First-principles data

We ran r2SCAN on defect chalcopyrite mercury selenogallate in I-4 ((110) plane strained biaxially by -3%) and found that its calculated lowest direct band-gap energy E_dir is 1.262 eV. Experiment gives unstrained HgGa2Se4 (thiogallate, I-4) a smallest direct gap of 1.95 eV (300 K, optical).
When AsPS3 in C2/m is calculated with HSE06@PBE, the calculated lowest direct band-gap energy E_dir is 1.280 eV.
We ran HSE06@PBE on Al3GaCdZnO8 in R3m and found that its calculated lowest direct band-gap energy E_dir is 4.559 eV.
When AlBN2 in P-6m2 is calculated with HSE06, the calculated lowest direct band-gap energy E_dir is 3.668 eV.
We ran HSEsol on SnGe2Se3 in Cm (+1.5% shear strain between [001] and [010]) and found that its calculated lowest direct band-gap energy E_dir is 0.418 eV.
We ran r2SCAN on a sheet of AlBSb2 and found that its calculated lowest direct band-gap energy E_dir is 1.237 eV.
We ran PBE on SnTiO4 in Pnc2 (under uniaxial strain of -2.4% in the [010] direction, other dimensions fixed) and found that its calculated lowest direct band-gap energy E_dir is 2.949 eV.
When Al2GaInN4 in I-4 is calculated with PBE0@PBE, the calculated lowest direct band-gap energy E_dir is 4.114 eV.
We ran GW (G0W0 from PBE) on bismuth antimonate in Cmmm (ε_[001] = +1.6%, uniaxial) and found that its calculated lowest direct band-gap energy E_dir is 2.597 eV.
When Mg2AsCl in R3m (ε_[0001] = +0.75%, uniaxial) is calculated with HSEsol, the calculated lowest direct band-gap energy E_dir is 0.539 eV.
We ran rev-vdW-DF2 on tetrabromogermane in P21/c ((001) plane strained biaxially by +1.5%) and found that its calculated lowest direct band-gap energy E_dir is 2.697 eV.
We ran PBE0@PBE on ordered W0.5Mo0.5Te2 in P-6m2 ((0001) plane strained biaxially by +1.5%) and found that its calculated lowest direct band-gap energy E_dir is 1.966 eV.
We ran HSE06@PBE on CuAu-ordered Al0.5Ga0.5N ((001) plane strained biaxially by +2%) and found that its calculated lowest direct band-gap energy E_dir is 4.072 eV.
When ordered InP0.5As0.5 in P3m1 (under uniaxial strain of -1.5% in the [0001] direction, other dimensions fixed) is calculated with mBJ, the calculated lowest direct band-gap energy E_dir is 1.182 eV.
We ran LAK on Sn2LaTaO6 in Pmm2 and found that its calculated lowest direct band-gap energy E_dir is 1.649 eV.
When PbSi5C6 in P3m1 is calculated with HSE06@PBE, the calculated lowest direct band-gap energy E_dir is 1.899 eV.
When SnO2 in Fd-3m is calculated with HSE06@PBE, the calculated lowest direct band-gap energy E_dir is 3.524 eV. Experiment gives SnO2 (tetragonal, P42/mnm) a band gap of 3.6 eV.
We ran HSE03 on LiHV2O6 in R3 and found that its calculated lowest direct band-gap energy E_dir is 3.514 eV.
When Mo3WSe5Te3 in P3m1 (P = 8 GPa) is calculated with HSE06@PBE, the calculated lowest direct band-gap energy E_dir is 1.524 eV.
When PbCs2Se3 in C2/m (P = 3 GPa) is calculated with GLLB-SC, the calculated lowest direct band-gap energy E_dir is 0.810 eV.
When Al2BiGa5O12 in R3 is calculated with PBEsol, the calculated lowest direct band-gap energy E_dir is 2.585 eV.
When hexagonal barium metatitanate (ε_[1-100] = -2%, uniaxial) is calculated with HSE06+D3(BJ)-ATM, the calculated lowest direct band-gap energy E_dir is 3.311 eV. When unstrained BaTiO3 (tetragonal, P4mm) is measured, the smallest direct gap is 3.05 eV (single crystal, 298 K, from k^2 extrapolation, optical absorption edge).
We ran PBE0@PBE on Li2NbBiO6 in R3 and found that its calculated lowest direct band-gap energy E_dir is 3.600 eV.
We ran RPBE on a 2D sheet of ordered Bi2Te1.5Se1.5 (in-plane εxx = εyy = +2.25%) and found that its calculated lowest direct band-gap energy E_dir is 1.071 eV.
We ran PBEsol0 on β-trigermanium tetranitride and found that its calculated lowest direct band-gap energy E_dir is 4.224 eV.
We ran LDA on Zn2SSe in P3m1 (-3.6% biaxial strain in the (0001) plane, other dimensions held) and found that its calculated lowest direct band-gap energy E_dir is 1.626 eV.
We ran HSE06@PBE on LiNbO2 in P63/mmc (+0.5% biaxial strain in the (0001) plane) and found that its calculated lowest direct band-gap energy E_dir is 2.343 eV.
We ran HSE06 on Sn2CuSbBr8 in P4mm (lattice fixed to that of CuSn2SbCl8) and found that its calculated lowest direct band-gap energy E_dir is 1.693 eV.
When a sheet of Y2Te2S is calculated with PBE, the calculated lowest direct band-gap energy E_dir is 1.381 eV.
We ran WC on TiSiC2 in P63mc (+1.6% biaxial strain in the (11-20) plane) and found that its calculated lowest direct band-gap energy E_dir is 1.164 eV.
We ran GW (G0W0 from PBEsol) on ordered Si0.625Ge0.375 in P-43m and found that its calculated lowest direct band-gap energy E_dir is 0.880 eV.
We ran GW (G0W0 from PBE) on α-LiAlO2 in R-3m (+2% biaxial strain in the (0001) plane) and found that its calculated lowest direct band-gap energy E_dir is 8.422 eV.